Compound, Symmetry, Theory, Néel temperature used in the spin-dynamics simulation [K], Highest magnon frequency at 300 K [THz], Highest-energy magnon linewidth at 300 K [THz]
CaFeO2, P-421m, UppASD on a fit to orders in HSE06, 399, 9.7, 1.9
orthorhombic bismuth iron oxide, -, UppASD on a fit to orders in HSE06, 641, 14.4, 1.3